| Formula | System | Theory | Remark | Result |
|---|---|---|---|---|
| PtF₆ + Ga(CH₃)₃ → Pt(CH₃)F₅ + Ga(CH₃)₂F (gas-phase ligand exchange) | - | ωB97M-V//ωB97X-D3(BJ) | not checked against measurements; a species has a lower, rearranged form; strong spin-orbit coupling is left out; a species is a high-lying triplet, not what would really form | reaction enthalpy at 298 K -244.2 kJ/mol; Gibbs energy of reaction at 100 °C and 1 bar -261.0 kJ/mol; Gibbs energy of reaction at 200 °C and 1 bar -265.4 kJ/mol; Gibbs energy of reaction at 300 °C and 1 bar -269.7 kJ/mol; Gibbs energy of reaction at 400 °C and 1 bar -274.0 kJ/mol |
| protonolysis reaction Hf(CH₃O)₂(NH₂)₂(g) + NH₃(g) → Hf(CH₃O)(NH₂)₃(g) + CH₃OH(g) | - | PW6B95-D3(BJ)//ωB97X-D3(BJ) | the same calculation in ωB97M-V missed its lab check on transition metals' reaction enthalpies | reaction enthalpy at 298 K 75.3 kJ/mol |
| the gas-phase oxidative addition Ru(CH3)Cp(CO) + H2O → RuH(CH3)Cp(OH)(CO) | - | PBE0-D3(BJ)//ωB97X-D3(BJ) | the same calculation in ωB97M-V missed its lab check on transition metals' reaction enthalpies; the path may end in a higher isomer of the product | reaction enthalpy at 298 K 11.8 kJ/mol |
| gas-phase ligand exchange MoCp2Cl2 + BH3 → MoHCp2Cl + BH2Cl | - | PW6B95-D3(BJ)//ωB97X-D3(BJ) | not checked against measurements | reaction enthalpy at 298 K -50.5 kJ/mol |
| SiBr₄ + GeH₄ → SiHBr₃ + GeH₃Br (gas-phase ligand exchange) | - | PW6B95-D3(BJ)//ωB97X-D3(BJ) | not checked against measurements | reaction enthalpy at 298 K 5.7 kJ/mol |
| the gas-phase protolysis Ta(CH3)3Cl2 + HI → Ta(CH3)2Cl2I + CH4 | - | CCSD(T)//ωB97X-D3(BJ) | the same calculation in ωB97M-V missed its lab check on transition metals' reaction enthalpies | reaction enthalpy at 298 K -144.1 kJ/mol |
| gas-phase abstraction Cu(Me-amd) + OH → Cu(CH₃NC(CH₂)NCH₃) + H₂O | Me-amd: N,N'-dimethylacetamidinate | PW6B95-D3(BJ)//ωB97X-D3(BJ) | the same calculation in ωB97M-V missed its lab check on transition metals' reaction enthalpies | reaction enthalpy at 298 K -88.1 kJ/mol |
| gas-phase protolysis Ru(MeCp)2 + CH3OH → Ru(CH3O)(MeCp) + MeCpH | MeCpH: 1-methylcyclopentadiene | PW6B95-D3(BJ)//ωB97X-D3(BJ) | the same calculation in ωB97M-V missed its lab check on transition metals' reaction enthalpies | reaction enthalpy at 298 K 255.9 kJ/mol |
| CuI + Al(CH₃)₂Cl → CuCl + Al(CH₃)₂I (gas-phase ligand exchange) | - | CCSD(T)//ωB97X-D3(BJ) | not checked against measurements | reaction enthalpy at 298 K 53.2 kJ/mol |
| protolytic cleavage of a ligand from TiBr₄ by CH₃C(O)OH yielding Ti(CH₃C(O)O)Br₃ and HBr in the gas phase | - | ωB97M-V//ωB97X-D3(BJ) | this method missed its lab check on transition metals' reaction enthalpies | reaction enthalpy at 298 K 3.6 kJ/mol; Gibbs energy of reaction at 100 °C and 1 bar 7.1 kJ/mol; Gibbs energy of reaction at 200 °C and 1 bar 8.1 kJ/mol; Gibbs energy of reaction at 300 °C and 1 bar 9.0 kJ/mol; Gibbs energy of reaction at 400 °C and 1 bar 9.9 kJ/mol |
| gas-phase formation of BBr₂SiCl₃ and HBr from BBr₃ and SiHCl₃ by silylation | - | PBE0-D3(BJ)//ωB97X-D3(BJ) | not checked against measurements | reaction enthalpy at 298 K 67.5 kJ/mol |
| protolytic cleavage of a ligand from NbI₅ by (CH₃)₂NNH₂ yielding Nb(CH₃N(CH₃)NH)I4 and HI in the gas phase | - | PBE0-D3(BJ)//ωB97X-D3(BJ) | the same calculation in ωB97M-V missed its lab check on transition metals' reaction enthalpies | reaction enthalpy at 298 K -38.2 kJ/mol |
| protonolysis reaction MoF₆(g) + PH₃(g) → Mo(PH₂)F₅(g) + HF(g) | - | PW6B95-D3(BJ)//ωB97X-D3(BJ) | the same calculation in ωB97M-V missed its lab check on transition metals' reaction enthalpies | reaction enthalpy at 298 K 73.6 kJ/mol |
| vapor-phase oxidative addition Rh(Me-amd)(CO)₂ + Cl₂ ⟶ Rh(Me-amd)Cl₂(CO)₂ | Me-amd: N,N'-dimethylacetamidinate | PW6B95-D3(BJ)//ωB97X-D3(BJ) | the same calculation in ωB97M-V missed its lab check on transition metals' reaction enthalpies; a species has a lower, rearranged form; the path may end in a higher isomer of the product | reaction enthalpy at 298 K -201.1 kJ/mol |
| MoBr₄ + BCl₃ → MoBr₃Cl + BBrCl₂ (gas-phase ligand exchange) | - | r²SCAN-D4//ωB97X-D3(BJ) | not checked against measurements | reaction enthalpy at 298 K 18.1 kJ/mol |
| GeH₂Cl₂ + AlH₃ → GeH₃Cl + AlH₂Cl (gas-phase ligand exchange) | - | PBE0-D3(BJ)//ωB97X-D3(BJ) | not checked against measurements | reaction enthalpy at 298 K -92.6 kJ/mol |